1. YScPt2 (space group Fm-3m), Nb substituting for Sc, 1 in 8: r2SCAN meta-GGA energy of substitution 2.34 eV
2. Al4TeS5 (space group Imm2): r2SCAN meta-GGA (remark: doubtful) hole conductivity effective mass (directional harmonic mean) 2.320 m_e
3. tetragonal Sc$_{2}$TaRh$_{9}$ (space group P4/mmm, no. 123), neutral missing rhodium atom (site 4 of 4), vs. pure elements, 48 atoms/cell: DFT (PBEsol) energy of formation 2.60 eV
4. rhombohedral Ca$_{2}$NiCu (space group R3m, no. 160), (11$\bar{2}$0) surface, t$_{film}$ = 6.1 Å: DFT (PBEsol) DOS within ~0.2 eV of E$_{F}$ 0.713 states/eV per atom
5. hexagonal CaZr$_{3}$N$_{4}$ (space group P6$_{3}$/mmc, no. 194), neutral missing zirconium atom (site 2 of 2), 48-atom supercell: HSEsol DOS within ~0.4 eV of E$_{F}$ 0.176 states/eV per atom
6. hexagonal TaNi$_{3}$ (space group P6$_{3}$/mmc, no. 194), (0001) surface, t$_{film}$ = 8.5 Å: HSE06 hybrid DFT (remark: doubtful: it includes the strain energy of another functional's geometry) specific surface energy 2.37 J/m^2
7. cubic TiNb$_{2}$V (space group F$\bar{4}$3m, no. 216), (110) surface, t$_{film}$ = 9.0 Å: DFT (PBEsol) DOS within ~0.2 eV of E$_{F}$ 1.655 states/eV per atom, spin polarisation near the Fermi level -5.40 %, maximum local spin moment 0.965 Bohr magnetons
8. monoclinic Si$_{3}$CSn$_{2}$ (space group Cm, no. 8): PET-OMAD-S (machine-learned potential) bulk modulus 86 GPa